Simulation summary

## Mg2AsI [R-3m]
r2SCAN + spin-orbit coupling results
valence spin splitting: 0.00 meV
valence spin splitting coefficient α: 0.00 eV Å
conduction spin splitting: 0.00 meV
conduction spin splitting coefficient α: 0.00 eV Å

## K2NaOCl [Amm2]
r2SCAN+rVV10 results
electron mass (along a): 0.43 m_e
electron mass (along b): 0.44 m_e
electron mass (along c): 0.44 m_e

## Rb4AuBr7 [C2/m]
r2SCAN+rVV10 results
colour CIELAB (L*): 54
colour CIELAB (a*): 3
colour CIELAB (b*): 33
colour CIELAB (C*): 34

## Ca4YIn5 [P4/mmm]
r²SCAN results
remark: metallic, and in good metals electrons carry most of the heat
bulk over shear modulus: 1.74
longitudinal sound speed: 3.87 km/s
transverse sound speed: 2.21 km/s
mean sound speed: 2.45 km/s
Debye temperature: 241 K
minimum lattice thermal conductivity: 0.50 W/(m K)

## monoclinic PrAl3(BO3)4
r²SCAN results
remark: 4f levels left out
energy above hull: 0.0 meV/atom
density: 4.10 g/cm³

## Rb3CaSn2Cl9 [P-3m1]
r2SCAN+rVV10 results
electron mass (in the ab plane): 0.59 m_e
electron mass (along c): 1.2 m_e

## RbLiCaI4 [P21/m]
r2SCAN+rVV10 results
nearest neighbours (Li–I): 2.64 Å
nearest neighbours (Ca–I): 3.08 Å
nearest neighbours (Rb–I): 3.48 Å

## TlCu(SeO4)(OH) [P21/m]
HSE results
calculated band gap: 3.84 eV

## Pd8SiSb2 [C2/m]
r²SCAN results
shear modulus: 26.3 GPa
Young's modulus: 74.7 GPa
Poisson ratio: 0.42
density: 10.5 g/cm³
hydrostatic bulk modulus: 151 GPa
universal anisotropy index: 2.2

## SrAg2S2 [I41/amd]
HSE results
calculated least direct gap: 3.03 eV
calculated band gap with spin-orbit coupling: 2.99 eV

## BaPd3Cu2 [P6/mmm]
r²SCAN results
shear modulus: 45.3 GPa
Young's modulus: 119 GPa
Poisson ratio: 0.31
density: 8.91 g/cm³
hydrostatic bulk modulus: 105 GPa
universal anisotropy index: 0.05

## Rb2SrCaBr6 [P21/c]
r2SCAN+rVV10 shifted to the HSE06 gap results
refractive index at long wavelengths: 1.70
electronic permittivity: 2.90
refractive index at 589 nm: 1.73
birefringence at long wavelengths: 0.005
birefringence at 589 nm: 0.005
Abbe number: 36

## LaY4Al2 [R-3m]
r²SCAN results
nearest neighbours (Y–Al): 2.98 Å
nearest neighbours (La–Al): 3.36 Å

## C4H10O6Zn [C2/c]
r2SCAN+rVV10 results
electron mass (at 6° from the normal to the ab plane): 0.97 m_e
electron mass (at 6° from a): 1.5 m_e
electron mass (along b): 5.2 m_e

## ZrIr3B2 [P6/mmm]
r²SCAN results
formation energy: -0.65 eV/atom

## La4AgGa2 [R-3m]
r²SCAN results
mean Bader basin volume (La): 27.8 Å³
mean Bader basin volume (Ag): 28.0 Å³
mean Bader basin volume (Ga): 35.1 Å³

## Sc2MnPd [P4/mmm]
r²SCAN results
elastic constant (C11): 124 GPa
elastic constant (C12): 64.1 GPa
elastic constant (C13): 65.6 GPa
elastic constant (C33): 120 GPa
elastic constant (C44): 41.6 GPa
elastic constant (C66): 47.2 GPa

## FeF6 [C2/c]
HSE results
calculated band gap: 2.93 eV

## orthorhombic Fe3B
r²SCAN results
electrons per atom (filled shells, Fe 3d): 6.7
band centre from the Fermi level (filled shells, Fe 3d): -2.86 eV
electrons per atom (filled shells, B 2p): 2.8
band centre from the Fermi level (filled shells, B 2p): -4.53 eV

## C17H21N [P-1]
r2SCAN+rVV10 results
volume: 8.2 Å³/atom

## Eu2FeSbO6 [C2/m]
r2SCAN+U results
calculated band gap: 0.00 eV

## TaMn3Rh4 [P4/mmm]
r²SCAN results
states at the Fermi level: 0.21 per eV per atom

## Zr6CoNi [I4/mmm]
r²SCAN results
mean Bader basin volume (Zr): 19.5 Å³
mean Bader basin volume (Co): 19.5 Å³
mean Bader basin volume (Ni): 19.5 Å³

## BaMn2TiSi2O10 [P21/m]
r2SCAN+U shifted to the HSE06 gap results
refractive index at long wavelengths: 2.03
electronic permittivity: 4.11
refractive index at 589 nm: 2.34
birefringence at long wavelengths: 0.265
birefringence at 589 nm: 0.770
onset of direct absorption at 1 per μm: 2.03 eV

## FeAgSn4 [I4/mcm]
r²SCAN results
states at the Fermi level per eV per atom of its element (Fe 3d): 0.56
states at the Fermi level per eV per atom of its element (Ag 4d): 0.050
states at the Fermi level per eV per atom of its element (Sn 5s): 0.051
states at the Fermi level per eV per atom of its element (Sn 5p): 0.21

## C10H3Br2Cl2IN2 [P1]
r2SCAN+rVV10 results
energy above hull: 297 meV/atom
cohesive energy: 4.94 eV/atom
density: 2.58 g/cm³
formation energy with spin-orbit coupling: 0.102 eV/atom

## NaTl5Cl6 [C2/m]
r2SCAN+rVV10 shifted to the HSE06 gap results
refractive index at long wavelengths: 2.05
electronic permittivity: 4.20
refractive index at 589 nm: 2.14
birefringence at long wavelengths: 0.012
birefringence at 589 nm: 0.013
Abbe number: 16

## BaV6S8 [R-3]
r²SCAN results
nearest neighbours (V–S): 2.32 Å
nearest neighbours (Ba–S): 2.97 Å

## La2ScRh4Sn3 [P-4m2]
r²SCAN results
interband ε2 (0.5 eV): 62
interband ε2 (0.75 eV): 38
interband ε2 (1 eV): 32
interband ε2 (1.25 eV): 21
interband ε2 (1.5 eV): 15
interband ε2 (2 eV): 17

## EuCu6P2 [P4/mmm]
r²SCAN results
colour CIELAB (L*): 75
colour CIELAB (a*): -1
colour CIELAB (b*): 11
colour CIELAB (C*): 11

## Fe2TiO4 [P21]
r2SCAN+U shifted to the HSE06 gap results
refractive index at 589 nm (at 32° from a): 2.44
refractive index at 589 nm (along b): 2.46
refractive index at 589 nm (at 26° from c): 2.51

## ZrIrGa [P-62m]
r²SCAN results
field gradient Vzz (Zr): 3.40 ×10²¹ V/m²
field gradient's asymmetry (Zr): 0.50
quadrupole coupling size (Zr): 14.5 MHz
highest NQR line (Zr): 4.16 MHz
field gradient Vzz (Ga): 3.28 ×10²¹ V/m²
field gradient's asymmetry (Ga): 0.17